Simulation summary

formula & symmetry & system & method & remark & result \\
\hline
reaction Pt(CH3)(cod)* → Pt(CH3)* + cod* on Si-terminated PtSi(011) (axes b < a < c) & - & cod: 1,5-cyclooctadiene & harmonic transition-state theory on RPBE//rev-vdW-DF2 & a much lower path may exist; DFT didn't follow the whole path & log10 of the forward rate constant in s⁻¹ (200 °C) 0.0; log10 of the forward rate constant in s⁻¹ (300 °C) 2.6; log10 of the forward rate constant in s⁻¹ (400 °C) 4.4; log10 of the backward rate constant in s⁻¹ (300 °C, per site at unit coverages) -8.7 \\
oxidation of the Ge–H bond in the germanium cluster model GeH(GeH$_3$)$_2$-H by ClO⁻ in water & - & 3 further explicit waters, etchant at 1 mol/L, one-step oxidation & PBE0-D3(BJ)/SMD//B3LYP-D4 & this method missed its lab check; B3LYP-D4 and ωB97M-V disagree, so the saddle may be misplaced; ωB97M-V's barriers for Ge and SiGe are far above those from measured etch rates & Gibbs energy barrier at 25 °C (largest rise from the reactants or any minimum reached first) 101.3 kJ/mol; log10 of the Eyring rate per bond in s⁻¹ (25 °C, 1 mol/L of etchant) -4.9 \\
AlN(10-10), with one NH2 on each top Al and one H on each top N & - & surface N atom (bonded to 3 Al, and to Al of the adsorbate; 1.7 Å below the adsorbate-free surface's top heavy atom) beside the adsorbed product of the step N-AlMeCl* + NH3 → N-AlCl(NH2)* + CH4 (earlier: AlMe2Cl monomer binds at N-H and loses Me as CH4), coverage 1.08 per nm² & HSE06 ΔSCF on r2SCAN+rVV10 geometries & its lab check passed, but had no case like this; the product may have lower forms & core-level N 1s binding energy (from the vacuum level of the adsorbate-free surface, calibrated to one measured line) 401.17 eV; core-level N 1s binding-energy shift (relative to the substrate's own line) 0.23 eV \\
rutile-phase TiO$_2$ containing 2 Ga in place of Ti and 1 vacant O site per 8 formula units & - & lowest arrangement found, (110) film at -2% biaxial strain, space group Cm, the ideal rutile cell's axes a ≤ b & r2SCAN+rVV10 & this method missed its lab check; for one orientation of the dopants; r2SCAN+rVV10 missed a lab check of how strain shifts anatase's soft mode; undoped rutile TiO2 comes out much too soft & soft-mode frequency along a 63 cm-1; soft-mode frequency along b 63 cm-1; soft-mode frequency along c 301 cm-1; soft-mode share of the ionic permittivity along a 0.60; soft-mode share of the ionic permittivity along b 0.60; soft-mode share of the ionic permittivity along c 0.12 \\
bare W(110) & - & C atom (bonded to 2 H and 2 C; C-C 1.52 Å; one of 3 alike) of intact adsorbed HexSH, coverage 0.88 per nm² & RPBE ΔSCF on r2SCAN+rVV10 geometries & its lab check passed, but had no case like this; at best metastable, as a reacted form is lower & core-level C 1s binding energy (from the Fermi level, calibrated to one measured line) 284.73 eV \\
InGaZnO$_4$ in the amorphous state & - & Ga atom (bonded to 4 O; 3.63 Å from the defect) at interstitial H (charge -1; as H on metal; nearest metals Zn at 1.7 Å, Ga at 1.7 Å, Zn at 2.7 Å, Ga at 3.2 Å and Ga at 3.2 Å) & HSE06 on r2SCAN geometries & such values missed their lab check; a learned potential made the glass; usually not the lowest form at this charge & quadrupole coupling C_Q of ⁷¹Ga 22.5 MHz \\
short-circuited Pd/PbTiO$_3$/Pd heterostructure (tetragonal P4mm film, all layers (001)-oriented) & - & 16 cation planes thick, ending in TiO2 below and PbO above, fcc Pd strained to fit the film, abrupt single-domain model, polarized away from the top interface, planes counted from the interface that the polarization points away from & r2SCAN+rVV10 & not checked against measurements & out-of-plane polar cation-anion offset in cation plane 7 0.21 Å; out-of-plane polar cation-anion offset in cation plane 8 0.18 Å; out-of-plane polar cation-anion offset in cation plane 9 0.21 Å; out-of-plane polar cation-anion offset in cation plane 10 0.18 Å; out-of-plane polar cation-anion offset in cation plane 11 0.21 Å; out-of-plane polar cation-anion offset in cation plane 12 0.18 Å \\
RuOF$_4$ + HCl → RuOClF$_3$ + HF (gas-phase protonolysis) & - & - & PBE0-D3(BJ)//ωB97X-D3(BJ) & the same calculation in ωB97M-V missed its lab check on activation energies; part of the path wasn't followed, so the barrier may be higher & activation enthalpy at 298 K (from separated reactants, singlet path) 33.8 kJ/mol \\
4H-SiC & - & complex of a missing silicon atom and a tin dopant on a silicon site, in the lowest form on its migration path & DFT (PBEsol) & a rival form or path lies close; not checked against measurements & relaxation volume (charge 0) -1.4 Å³ \\
amorphous InGaZnO_x (In/Ga/Zn molar ratio 1/4/1) & - & O atom (neighbours Ga at 1.81 Å (which has 4 O), Zn at 1.92 Å (4 O), Zn at 1.98 Å (5 O); 2.43 Å from the defect) at interstitial H (charge 0; as H on metal; nearest metals Zn at 1.7 Å, Zn at 1.8 Å, Ga at 2.9 Å, Ga at 3.0 Å and In at 3.1 Å) & HSE06 on r2SCAN geometries & a learned potential made the glass; the structure isn't a minimum in HSE06; this form is never the stable one in HSE06 & net s spin on the atom (in its PAW sphere) 0.005 electrons; net p spin on the atom (in its PAW sphere) 0.107 electrons \\
Al occupying W sites at the (211) twin boundary of C11b WSi$_2$ & - & one solute atom per 0.85 nm² & RPBE & not checked against measurements & segregation energy from a substitutional site in bulk WSi2 (negative if bound) (most stable site) -1.43 eV \\
gaseous Se(SH)2 & - & name: bis(sulfanyl)selenium & binary-encounter-Bethe (BEB) theory on Hartree-Fock orbitals with an ωB97M-V threshold & not checked against measurements & electron-impact ionization rate coefficient (Maxwellian electrons, kT = 2 eV) 5.2e-16 m³/s; electron-impact ionization rate coefficient (Maxwellian electrons, kT = 3 eV) 3.8e-15 m³/s; electron-impact ionization rate coefficient (Maxwellian electrons, kT = 5 eV) 2.2e-14 m³/s; electron-impact ionization rate coefficient (Maxwellian electrons, kT = 10 eV) 1e-13 m³/s \\
PtAl & P213 & Al on Pt's site & r2SCAN + dilute-defect thermodynamics & not checked against measurements; may not be converged with the cell's size & effective formation energy at low temperature (stoichiometric crystal) 2.38 eV \\
an antiparallel bilayer of HfS2 sliding from AbC AcB to AbC BaC stacking & - & sites lettered from the bottom, anions in capitals & r2SCAN+rVV10 & not checked against measurements & 2D elastic constant C11 of one layer 90.8 N/m; 2D elastic constant C12 of one layer 16.0 N/m \\
wurtzite GaN co-doped with Ca (16.7% of cation sites) and Sn (16.7% of cation sites) & - & stress-free, one quasi-random Ga32Ca8Sn8N48 cell & DFT (LDA) & not checked against measurements; the gap is narrow, which makes responses unsure & electromechanical coupling kt² 4.4 % \\
ZnF$_2$(110) with a single ZnF$_2$ unit added & - & added Zn atom (originally bonded to 5 F) carrying 2 hfac (the surface has 2 F fewer), 1.65 nm² cell & r2SCAN+rVV10 & - & Bader charge of the Zn atom 1.47 e; total Bader charge of the ligands -1.41 e; outward displacement of the Zn atom 0.28 Å; length of the Zn atom's shortest bond to the surface 2.02 Å; number of the Zn atom's remaining bonds to the surface 2 \\
reaction Rh(hfac)* → Rh(CF3C(O)CC(CF3)O)* + H* on Rh(211) & - & hfac: hexafluoroacetylacetonate & r2SCAN+rVV10//rev-vdW-DF2 & the same calculation in rev-vdW-DF2 missed its lab check; the slab's lower magnetic state isn't used & activation barrier from the adsorbed reactant 0.98 eV \\
gaseous TiCl3(OMe) & - & name: trichloro(methoxo)titanium & ωB97M-V//ωB97X-D3(BJ) & - & change in the cation's energy on relaxing from the neutral's geometry -0.58 eV; change in the anion's energy on relaxing from the neutral's geometry -0.73 eV \\
H$_3$O⁺-assisted cleavage of the Si-Si bond in the silicon model cluster Si(SiH$_3$)F$_2$-SiH$_3$ by HF in water & - & 3 further explicit waters, etchant at 1 mol/L, its parts already together, associative path & LC-ωPBE-D3(BJ)/SMD//B3LYP-D4 & this method missed its lab check & Gibbs energy of the reactant complex relative to the separated reactants (25 °C) 28.0 kJ/mol; Gibbs energy of the first transition state relative to the separated reactants (Si-F forms and H transfer, 25 °C) 48.0 kJ/mol; Gibbs energy of the intermediate relative to the separated reactants (adduct, 25 °C) 45.0 kJ/mol; Gibbs energy of the second transition state relative to the separated reactants (Si-Si breaks and H transfer, 25 °C) 125.5 kJ/mol; Gibbs energy of the product complex relative to the separated reactants (25 °C) -82.9 kJ/mol \\
clean Ru(0001) & - & (dimethylamino)trimethylsilane adsorbed, 1.01 nm² cell & rev-vdW-DF2//r2SCAN+rVV10 & this method missed its lab check on desorption & molecular adsorption energy (negative if bound) -1.10 eV \\
alpha-Al$_2$O$_3$ & R$\bar{3}$c & chromium in an interstitial position & r2SCAN with HSE06 band edges & a lower state may be missing; the guest may have taken a host atom's site; an unsure finite-size correction; such peaks were too low in GaN & emission peak if radiative (electron capture at charge +3) 1.75 eV \\
(2×1) Si(100) with H on every dimer atom, one each & - & etch step H2O2(g) → H2O (near the surface, with no covalent bond to it) + O (on its neighbour Si and a further Si), with the surface's Si-Si parted (the first reaction of H2O2 near the Ge-Si back bond of (*Si)2(*SiH)GeH; Ge in place of the reacting Si atom), 1.18 nm² cell & r2SCAN+rVV10 & - & zero-point correction to the activation barrier (from the adsorbed state) -0.06 eV; zero-point correction to the transition-state energy (relative to the separated reactants) -0.03 eV; zero-point correction to the adsorption energy before reaction 0.03 eV; zero-point correction to the reaction energy (from the separated reactants to the product) 0.05 eV \\
Ca + Co system (two neutral atoms in free space) & - & lowest electronic state found, classical scattering by the repulsive part of the potential, by centre-of-mass energy & scalar-relativistic PBE0 & not checked against measurements & momentum-transfer cross section (at 100 eV) 2.92 Å²; momentum-transfer cross section (at 300 eV) 1.80 Å²; momentum-transfer cross section (at 1000 eV) 0.985 Å²; momentum-transfer cross section (at 3000 eV) 0.483 Å² \\
Ir-for-Mo substitution in a freestanding 2H-phase MoS$_2$ monolayer & - & - & hybrid DFT (HSE06) & a hybrid suits the metal reservoir poorly; not checked against measurements & formation energy when neutral (from fcc Ir and bcc Mo) 4.28 eV \\
gaseous 4-MeOC6H4NH2 & - & name: 4-methoxyaniline & binary-encounter-Bethe (BEB) theory on Hartree-Fock orbitals with an ωB97M-V threshold & not checked against measurements & electron-impact ionization rate coefficient (Maxwellian electrons, kT = 2 eV) 9.1e-16 m³/s; electron-impact ionization rate coefficient (Maxwellian electrons, kT = 3 eV) 5.2e-15 m³/s; electron-impact ionization rate coefficient (Maxwellian electrons, kT = 5 eV) 2.7e-14 m³/s; electron-impact ionization rate coefficient (Maxwellian electrons, kT = 10 eV) 1.3e-13 m³/s \\
solid Al(C5H7O2)3 & - & molecular crystal, space group P21/c, 4 formula units per primitive cell & PBE0-D4//rev-vdW-DF2 & the same calculation in rev-vdW-DF2 missed its lab check on differences between like compounds & static sublimation energy (no vibrations) 126.5 kJ/mol; sublimation enthalpy at 298 K 121.4 kJ/mol; D4 dispersion part of the static sublimation energy 135.9 kJ/mol \\
gas-phase reaction [Ta(NH2)5]2 → 2 Ta(NH2)5 & - & - & a collision-limit estimate on r2SCAN-D4//PBE0-D3(BJ) & not checked against measurements & log10 of an upper bound on the high-pressure rate constant in s⁻¹ (200 °C) 7.6; log10 of an upper bound on the high-pressure rate constant in s⁻¹ (300 °C) 10.0; log10 of an upper bound on the high-pressure rate constant in s⁻¹ (400 °C) 11.6 \\
amorphous InGaZnO_x (In/Ga/Zn molar ratio 1/2/1) & - & O atom (bonded to 1 In and 2 Ga at 1.84 to 2.27 Å), defect-free, quenched sample 3 & HSE06 on r2SCAN geometries & such values missed their lab check; a learned potential made the glass & quadrupole coupling C_Q of ¹⁷O 4.58 MHz \\
first transition state in the aqueous cleavage of the Si-O bond of SiF3-OSi(OH)3 (a cluster model of SiO2) by F⁻ with NH4⁺ & - & 3 further explicit waters, etchant at 1 mol/L, its parts already together, associative path; at this point: Si-F forms & ωB97M-V/SMD//B3LYP-D4 & - & Si-O Wiberg bond order (bond to the leaving group) 0.79; intrinsic atomic orbital charge on the central Si 2.11 e; intrinsic atomic orbital charge on the leaving O -1.02 e; Si-F Wiberg bond order (forming bond) 0.11 \\
decomposition of surface-bound MoO$_2$Br$_2$ to surface-bound MoO$_2$Br and Br on Mo(110) already carrying 3.6 Br adatoms per nm² & - & 1.12 nm² cell & harmonic transition-state theory on r2SCAN+rVV10//rev-vdW-DF2 & the same calculation in rev-vdW-DF2 missed its lab check on clean surfaces' barriers; the saddle has no imaginary mode on a rigid slab; the layer rearranges into a higher form than its reference, and a lower one may exist; may be too fast, as any rise to the separated fragments isn't counted & log10 of the reaction probability per collision from the gas (300 °C, if the layer doesn't block it) 0.0 \\
a-Si$_2$N$_2$O with NH$_2$, OH and NH surface densities of 1.7, 3.4 and 3.4 nm⁻² & - & reaction O-H* + SiH3Me → O-SiH2Me* + H2 (SiH3Me = methylsilane), 1.18 nm² cell & ωB97M-V//r2SCAN+rVV10 & not checked against measurements; its edge-sharing tetrahedra may be unusually reactive; one patch of a glass that a learned potential made; the slab has a lower form & reaction energy (from the separated reactants to the separated products) -1.13 eV \\
TiRu & Pm$\bar{3}$m & neutral missing titanium atom, rich limits set by the pure elements or spontaneous vacancies, ignoring other compounds & DFT (r2SCAN) & not checked against measurements & formation energy (Ru-rich) 2.16 eV; formation energy (Ti-rich) 3.86 eV \\